crystal; theory; interfacial energy [J/m2]
TaB/6H-SiC (000-1) stack; r²SCAN; 2.80
VNi2 on 4H-SiC(0001); r²SCAN; 1.43
V3Si on AlSb(110); r²SCAN; 1.22
TiCu2Al on ZnO(0001); r²SCAN; -1.37